[r²SCAN] CuHg2AlSeS3 (Cm, No. 8) (remark: doubtful): orientationally averaged effective hole mass (harmonic average) = 0.327 m0
[LDA+U] PtNi3O6 (R3, No. 146): orientationally averaged effective hole mass (harmonic average) = 1.887 m0, max. atomic spin moment ms = 1.631 μB
[r²SCAN] LiInAs (P-3m1, No. 164) (remark: doubtful: the gap is so narrow that the bands may be inverted): orientationally averaged effective hole mass (harmonic average) = 0.085 m0
[SOGGA] CsSnCl2Br (Cm, No. 8): orientationally averaged effective hole mass (harmonic average) = 0.243 m0, shear modulus (VRH average) = 4.98 GPa, Young's modulus (Voigt–Reuss–Hill average) = 13.48 GPa, ν_VRH = 0.353, vL (polycrystal) = 2.409 km s⁻¹
[DFT-LDA] BeZnIBr3 (P1, No. 1) (remark: doubtful): orientationally averaged effective hole mass (harmonic average) = 2.203 m0
[TASK] MgAgCl3 (P-31m) (remark: doubtful): orientationally averaged effective hole mass (harmonic average) = 2.079 m0
[GGA-PBEsol] Ba4Po3Te (Pm-3m): orientationally averaged effective hole mass (harmonic average) = 0.299 m0, shear modulus (VRH average) = 16.41 GPa, Young's modulus (Voigt–Reuss–Hill average) = 41.54 GPa, highest phonon frequency at q = 0 for the cell used in the calculation = 94.48 cm⁻¹, mixing energy relative to BaPo and BaTe in the Fm-3m structure = 3.038 meV/atom, ν_VRH = 0.266
[DFT-LDA] ordered Sr0.5Ca0.5O (Pnma, No. 62) (remark: doubtful): orientationally averaged effective hole mass (harmonic average) = 1.270 m0
[r²SCAN] SrCaMg4P2As2 (Cm, No. 8): orientationally averaged effective hole mass (harmonic average) = 0.340 m0, highest phonon frequency at q = 0 for the cell used in the calculation = 344.0 cm⁻¹, mixing energy relative to CaMg2PAs and SrMg2PAs in the P3m1 structure = 5.645 meV/atom
[PBEsol+D3(BJ)] Ga5AlP4Sb2 (Pmm2, No. 25): orientationally averaged effective hole mass (harmonic average) = 0.237 m0
[DFT-LDA] BeZnTe2 (I-42d, No. 122): orientationally averaged effective hole mass (harmonic average) = 0.253 m0
[EV93] Ba6MgZnO8 (R32, No. 155): orientationally averaged effective hole mass (harmonic average) = 1.202 m0
[r²SCAN] Pb3Ge3S2Se2Te2 (Cm, No. 8): orientationally averaged effective hole mass (harmonic average) = 0.312 m0
[GGA-PBEsol] LiScNiSi (F-43m, No. 216): orientationally averaged effective hole mass (harmonic average) = 0.428 m0, shear modulus (VRH average) = 81.78 GPa, Young's modulus (Voigt–Reuss–Hill average) = 199.9 GPa, C11 = 204.9 GPa, C12 = 77.40 GPa
[DFT-LDA] Ba4BiCl5 (Immm): orientationally averaged effective hole mass (harmonic average) = 0.464 m0
[r²SCAN] CsSrTlI6 (P312, No. 149) (remark: doubtful): orientationally averaged effective hole mass (harmonic average) = 2.173 m0